revPBE predicts that a sheet of ZrSnSe4 (+0.75% biaxial strain in its plane) has an energy relative to the unstrained cell of 1.011 meV/atom and a mean in-plane stress, positive in tension of 0.495 N/m.
DFT-PBE predicts that SiSn (P63mc) (+1% uniaxial strain along [1-100]) has an energy relative to the unstrained cell of 0.875 meV/atom and a uniaxial stress, positive in tension of 0.979 GPa.